Q: What does r²SCAN+rVV10 give for I4/mmm WSi2(101) on P21/c As2S3(010)?
A: The closest atomic contact across the interface is 2.09 Å and the dipole potential step across the interface is 0.65 eV.

Q: What does a dielectric-dependent hybrid+SOC give for the KTa0.25Sb0.75O3/PbTi0.25Ge0.75O3 heterojunction, coherently strained to (001)-oriented LSAT?
A: The Ev(KTa0.25Sb0.75O3) - Ev(PbTi0.25Ge0.75O3) is -1.645 eV, the calculated band gap Eg of KTa0.25Sb0.75O3 is 3.871 eV and the calculated band gap Eg of PbTi0.25Ge0.75O3 is 2.773 eV.

Task: estimate the r²SCAN+rVV10 result for Pnma YF3(101) covered by P2/c GdTaO4(010).
Answer: ideal work of separation 0.94 J/m², closest atomic contact across the interface 2.23 Å and dipole potential step across the interface -0.40 eV

Task: estimate the r²SCAN with HSE06 band edges result for crystalline Nb3Tl on amorphous Al2O3 with 4.5 O/nm² between them (remark: a learned potential made the glass; doubtful).
Answer: Schottky barrier height for holes 4.058 eV

Task: estimate the DFT-r2SCAN result for crystalline Nb3WC4 in contact with Al2O3, with 7 interfacial O atoms per nm² (remark: a learned potential made the glass; this method failed its lab check).
Answer: effective metal work function 4.792 eV

Q: What does r²SCAN+rVV10 give for R-3m Sr3P2O8(0001) on P3221 SiO2(10-10)?
A: The closest atomic contact across the interface is 1.71 Å.

Task: estimate the DFT-HSE06 result for magnesium sitting on aluminum or gallium sites where the Al0.5Ga0.5As layer meets the underlying GaAs(001) (sheet concentration of 1.56×10¹⁴ atoms/cm²).
Answer: E_seg (relative to bulk GaAs) 0.02 eV, E_seg (relative to bulk Al0.5Ga0.5As) -0.04 eV and dopant energy in bulk Al0.5Ga0.5As relative to bulk GaAs 0.06 eV

Task: estimate the r²SCAN+rVV10 result for Pnnm PtGe2(010) on I4mm BaSrTi2O6(110) [perovskite (100)] (remark: this method failed a lab check: work of separation).
Answer: ideal work of separation 1.12 J/m²

Q: What does r²SCAN with HSE06 band edges give for Pt2Si on GaAs(110) (remark: this method failed a lab check: a barrier's change between two contacts on one III–V crystal; this method failed a lab check: a barrier's change between two nitrides or other such compounds on Si or Ge)?
A: The Schottky barrier height for electrons is 0.73 eV and the Schottky barrier height for holes is 0.49 eV.

Task: estimate the r²SCAN+rVV10 result for R-3m BaSiF6(10-10) covered by Cmcm BaPd(010) (remark: this method failed a lab check: work of separation).
Answer: ideal work of separation 0.30 J/m²

Q: What does DFT-HSE06 give for F-43m GaN(110) on F-43m SiC(110) (remark: this method missed its lab check)?
A: The Ec(GaN) - Ec(SiC) is -0.14 eV.
In experiments on the interface of SiC with GaN, the conduction band offset is 0.62 eV (in size, on 6H-SiC, type-II).

Q: What does HSE06+SOC give for the InAlN (In fraction 0.1875)/AlGaN (Al fraction 0.5) heterojunction, coherently strained to (0001)-oriented GaN?
A: The Ec(Al0.5Ga0.5N) - Ec(In0.1875Al0.8125N) is 0.278 eV and the calculated band gap Eg of Al0.5Ga0.5N is 4.121 eV.

Q: What does r²SCAN with HSE06 band edges give for the Y5Si3/Si(111) interface, with segregated La (remark: this method failed its lab check)?
A: The Schottky barrier height for electrons is 0.23 eV and the Schottky barrier height for holes is 0.89 eV.

Task: estimate the HSE06+SOC result for Al0.5Ga0.5As0.4375Sb0.5625/In0.1875Al0.8125As on InP(001).
Answer: Ec(In0.1875Al0.8125As) - Ec(Al0.5Ga0.5As0.4375Sb0.5625) -0.273 eV, Ev(Al0.5Ga0.5As0.4375Sb0.5625) - Ev(In0.1875Al0.8125As) 0.638 eV, calculated band gap Eg of Al0.5Ga0.5As0.4375Sb0.5625 1.388 eV and calculated band gap Eg of In0.1875Al0.8125As 1.753 eV

Task: estimate the r²SCAN+rVV10 result for Fm-3m InTe(111) on P-3m1 TiTe2(0001).
Answer: ideal work of separation 0.44 J/m², closest atomic contact across the interface 3.00 Å and interfacial contact potential -0.90 eV

Q: What does r²SCAN with hybrid band edges give for a Ga0.7La0.3O1.5/4H-SiC gate stack (remark: a learned potential made the glass; this method failed a lab check: barrier for electrons)?
A: The conduction band offset (CBO, Ga0.7La0.3O1.5 relative to 4H-SiC) is -0.237 eV.

Task: estimate the DFT-r2SCAN result for the ScSn2/β-Ga2O3(001) interface.
Answer: interface energy E_int -2.25 J/m²

Q: What does r²SCAN+rVV10 with HSE06 band edges give for the P6_3/mmc RhTe(10-11)/P-1 HfZrO4(001) [baddeleyite (001)] contact (remark: this method failed a lab check: a barrier's change between two metals on one substrate)?
A: The Schottky barrier height for electrons is 1.66 eV and the Schottky barrier height for holes is 3.70 eV.

Q: What does r²SCAN with HSE06 band edges give for the GdSi/InAlP2(001) interface (remark: this method failed a lab check: a barrier's change between two contacts on one III–V crystal; this method failed a lab check: a barrier's change between two nitrides or other such compounds on Si or Ge; 4f levels left out)?
A: The Schottky barrier height for electrons is 1.08 eV and the Schottky barrier height for holes is 1.15 eV.

Task: estimate the r²SCAN with HSE06 band edges result for the InBi/ZnO(0001) interface (remark: this method failed its lab check).
Answer: Schottky barrier height for electrons -0.26 eV and Schottky barrier height for holes 2.76 eV

Task: estimate the r²SCAN+rVV10 result for P-6m2 NbN(10-10) on Pm-3m TiTc(110).
Answer: ideal work of separation 4.40 J/m², closest atomic contact across the interface 1.95 Å and interfacial contact potential 0.74 eV

Task: estimate the r²SCAN+rVV10 result for P4_2/mnm GeO2(100) covered by R-3m AgInO2(01-12).
Answer: ideal work of separation 0.81 J/m², closest atomic contact across the interface 1.84 Å and dipole potential step across the interface -1.56 eV

Task: estimate the r²SCAN+rVV10 result for P-4m2 HgCdTe2(100) [zincblende (110)] on Fm-3m SrO(100).
Answer: ideal work of separation 0.41 J/m², closest atomic contact across the interface 2.22 Å and dipole potential step across the interface 2.00 eV

Task: estimate the r²SCAN+rVV10 with HSE06 band edges result for Pm-3m YPd3(111) on P-3m1 SrMg2N2(0001) (remark: this method failed a lab check: a barrier's change between two metals on one substrate).
Answer: Schottky barrier height for electrons 1.64 eV and Schottky barrier height for holes 1.30 eV

Task: estimate the r²SCAN+rVV10 result for F-43m AlP(110) on I-42d CuGaSe2(110).
Answer: work of separation W_sep 1.69 J/m², minimum atom–atom separation across the interface 2.23 Å and potential energy step across the interfacial dipole layer 0.05 eV

Q: What does r²SCAN+rVV10 with HSE06 band edges give for monolayer PbI2 on Sn(100) (remark: this method failed a lab check: a barrier's change between two contacts, against spectra)?
A: The Schottky barrier height for holes is 2.648 eV.

Task: estimate the r²SCAN+rVV10 result for R-3m RbNdO2(0001) covered by R-3m Bi4Se3(0001) (remark: this method failed a lab check: work of separation).
Answer: ideal work of separation 0.34 J/m²

Q: What does DFT-r2SCAN give for the Nb3Ga2/N-terminated diamond(110) interface?
A: The interface energy E_int is 5.91 J/m².

Task: estimate the r²SCAN with HSE06 band edges result for AgNb in contact with Al2O3 (remark: a learned potential made the glass; doubtful).
Answer: Schottky barrier height for holes 4.332 eV

Q: What does r²SCAN+rVV10 give for K(110) on BaO(001) (rock salt structure) (remark: this method failed a lab check: a work of adhesion's change between two substrates)?
A: The ideal work of separation is 0.21 J/m², the work of adhesion (limited to the metal's work of cohesion) is 0.21 J/m² and the contact angle θ is 55 °.

Q: What does DFT-r2SCAN give for Br as an interstitial at the interface of Ge on Si(110) (1.59×10¹⁴ per cm²) (remark: another sort of site lies lower)?
A: The E_rel of an interstitial in bulk Ge vs. the main interface site is 0.01 eV.

Q: What does DFT-HSE06 give for yttrium substitution for titanium at the TiSi(101)/Si(001) interface (sheet concentration of 1.69×10¹⁴ atoms/cm²) (remark: another sort of site lies lower; an idealized interface; the same calculation in r2SCAN failed its lab check)?
A: The relative energy E_rel on a lattice site in the 1st atomic plane of Si (main interface site taken as zero) is -0.08 eV, the energy on the Ti site in the first atomic layer of TiSi relative to the main interface site is 0.00 eV and the E(Ti site, bulk TiSi) − E(main interface site) is 0.42 eV.